Computed values

DFT-r2SCAN predicts that MgPt2Cu (P4/mmm) has a field gradient Vzz (Pt) of 13.9 ×10²¹ V/m² and a field gradient's asymmetry (Pt) of 0.80.

DFT-r2SCAN predicts that Y5Rh2Pt2 (Cmce) has a field gradient Vzz (Pt) of -6.79 ×10²¹ V/m² and a field gradient's asymmetry (Pt) of 0.98.

DFT-r2SCAN gives SrIrGe (P-6m2) a field gradient Vzz (Ir) of 13.5 ×10²¹ V/m² and a field gradient's asymmetry (Ir) of 0.00.

DFT-r2SCAN gives Ca6Pt5Au (Immm) a field gradient Vzz (Au) of 2.58 ×10²¹ V/m², a field gradient's asymmetry (Au) of 0.11, a quadrupole coupling size (Au) of 34.1 MHz and a highest NQR line (Au) of 17.1 MHz.

r2SCAN+rVV10 predicts that AuIr2Te4 (Fd-3m) has a field gradient Vzz (Au) of 0.00 ×10²¹ V/m², a field gradient Vzz (Ir) of -10.2 ×10²¹ V/m², a field gradient's asymmetry (Ir) of 0.00, a quadrupole coupling size (Ir) of 201 MHz and a highest NQR line (Ir) of 100 MHz.

r2SCAN+rVV10 predicts that CeHgBr6 (P-31m) has a field gradient Vzz (Ce) of -2.38 ×10²¹ V/m², a field gradient Vzz (Hg) of -3.90 ×10²¹ V/m², a field gradient's asymmetry (Hg) of 0.02, a quadrupole coupling size (Hg) of 36.5 MHz and a highest NQR line (Hg) of 18.3 MHz.

DFT-r2SCAN gives Ca4RhBi (C2/c) a field gradient Vzz (Rh) of -10.8 ×10²¹ V/m², a field gradient's asymmetry (Rh) of 0.53, a field gradient Vzz (Bi) of 21.1 ×10²¹ V/m², a field gradient's asymmetry (Bi) of 0.08, a quadrupole coupling size (Bi) of 215 MHz and a highest NQR line (Bi) of 35.8 MHz.

DFT-r2SCAN predicts that Na2HgPb (Cmcm) has a field gradient Vzz (Hg) of -41.9 ×10²¹ V/m² and a field gradient's asymmetry (Hg) of 0.28.